First-principles data

Compound; System; Theory; Remark; log10 of the equilibrium fractional coverage by the intact molecule at 250 °C, ignoring reactions
methylated a-SiO2 slab modeling SiOCH, bearing 2.8 Si-CH3 groups and 1.4 OH groups per nm²; tetrakis(dimethylamido)molybdenum adsorbed, 1.45 nm² cell, gas at 10 Pa; transition-state theory on ωB97M-V//r²SCAN+rVV10; "not checked against measurements; one patch of a glass that a learned potential made; the slab may have a lower form"; -6.3